Computed values

With binary-encounter-Bethe (BEB) theory on Hartree-Fock orbitals with an ωB97M-V threshold, we obtain for gaseous Ti(NMe2)(OH)3 (name: (dimethylamido)trihydroxotitanium) (remark: not checked against measurements; Hartree-Fock's electronic state may differ from DFT's) an electron collisional ionisation rate coefficient in a Maxwellian plasma with kT_e = 2 eV of 3.6e-16 m³/s, an electron collisional ionisation rate coefficient in a Maxwellian plasma with kT_e = 3 eV of 2.6e-15 m³/s, an electron collisional ionisation rate coefficient in a Maxwellian plasma with kT_e = 5 eV of 1.7e-14 m³/s and an electron collisional ionisation rate coefficient in a Maxwellian plasma with kT_e = 10 eV of 9.6e-14 m³/s. With PBE0-D3(BJ)//ωB97X-D3(BJ), we obtain for the gas-phase ion-pair formation e⁻ + EtSH → C2H5⁺ + SH⁻ + e⁻ (parent molecule: ethanethiol) (remark: not checked against measurements) a thermodynamic threshold energy at 0 K of 9.03 eV. With r²SCAN, we obtain for layered hexagonal (held flat) Al0.75Sc0.25N with Gd on 4.17% of the cation sites (stress-free, one quasi-random Al34Sc12Gd2N48 cell) (remark: not checked against measurements) an a-axis lattice constant of 3.426 Å and a unit-cell dimension along the c axis of 4.329 Å. With r²SCAN, we obtain for a Zn atom (neighbours O at 1.94, 1.94 and 1.95 Å; H at 1.72 Å; nearest metal Zn at 3.00 Å; 1.72 Å from the defect) at interstitial H (charge 0; as H on metal; nearest metals Zn at 1.7 Å, Zn at 1.8 Å, Ga at 3.1 Å, Ga at 3.2 Å and Zn at 3.7 Å) in In-Ga-Zn oxide (amorphous, 1:1:4 metal atomic ratio) (remark: a learned potential made the glass; the structure isn't a minimum in HSE06; this form is never the stable one in HSE06) a spin-up minus spin-down s-electron count in the atomic PAW sphere of 0.003 electrons, a p-electron spin moment of the atom within its PAW sphere of 0.027 electrons and a d contribution to the atomic spin moment inside the PAW sphere of 0.047 electrons. With RPBE ΔSCF on r2SCAN+rVV10 geometries, we obtain for a surface Ti atom (bonded to 5 N, and to O of the adsorbate; 0.1 Å below the adsorbate-free surface's top heavy atom) beside intact adsorbed iPrOH on clean TiN(100) slab (surface concentration Γ = 0.86 nm⁻²) (remark: its lab check passed, but had no case like this; its calibration, in a metal, may not carry over) a Ti 2p3/2 BE (vs. EF, one-point calibration to experiment) of 454.89 eV. With r2SCAN+rVV10//rev-vdW-DF2, we obtain for the bimolecular surface step ScBr₂(ad) + Al(CH₃CH(CH₂)CH₃)3Br(ad) → Sc(CH₃CH(CH₂)CH₃)Br₂(ad) + Al(CH₃CH(CH₂)CH₃)2Br(ad) on the Al/Sc-terminated (111) facet of Al₃Sc (remark: this method puts whole depositions too far uphill) a reaction energy with each species adsorbed separately of -0.85 eV. Calculations on the metathesis reaction HfCl₄ + SiH₂Cl₂ → HfHCl₃ + SiHCl₃ in the gas phase with ωB97X-D3(BJ) yield a Hf–H internuclear separation for the new bond in the first-listed product of 1.83 Å, a Hf-H Mayer BO (bond formed, product 1) of 0.98, a first product's Hirshfeld charge on hafnium of 0.66 e, a newly formed Si–Cl bond distance in product 2 of 2.03 Å, a Si–Cl Mayer bond order in the second product (new bond) of 1.22 and a Si Hirshfeld charge (product 2) of 0.35 e. Calculations on the gas-phase oxidative addition Rh(C2H4)Cp + H2O → RhH(C2H4)Cp(OH) with PW6B95-D3(BJ)//ωB97X-D3(BJ) (remark: the same calculation in ωB97M-V missed its lab check on transition metals' reaction enthalpies) yield a ΔHr(T = 298 K) of -10.8 kJ/mol. With PBEsol, we obtain for Cu on a Si site at the Σ5 (310)[001] symmetric tilt grain boundary of CaF2-type NiSi₂ (A = 0.92 nm² per solute) (remark: not checked against measurements; the fracture surfaces are metastable; the cut leaves faces that lie above the crystal's plain ones) a solute-induced change in the work of separation per solute atom in the Rice-Wang model, solute staying where cleavage leaves it (negative = embrittling) of 1.04 eV. Calculations on the gas-phase dissociative ionization e⁻ + In(Me-amd) → In + Me-amd⁺ (rearranged) + 2 e⁻ (Me-amd: N,N'-dimethylacetamidinato) with CCSD(T)//ωB97X-D3(BJ) (remark: not checked against measurements) yield a thermodynamic threshold energy at 0 K of 11.54 eV. Calculations on the reaction CH3NH* → CH3* + NH* on Si-terminated C49-TiSi2(021) (axes a < c < b) with optB88-vdW//rev-vdW-DF2 (remark: the same calculation in rev-vdW-DF2 missed its lab check) yield an activation energy from the adsorbed reactant of 2.24 eV. Calculations on the gas-phase reaction YCl2(OH) → YCl2 + OH with PBE0-D3(BJ) yield a length of the Y-O bond to the dissociating ligand before dissociation of 1.974 Å, a total WMBO to the leaving ligand of 1.03, a relaxed force constant of the bond that breaks of 353 N/m, a q_Bader(leaving ligand) in the reactant of -0.71 e and an electronic dissociation energy to unrelaxed fragments of 536 kJ/mol.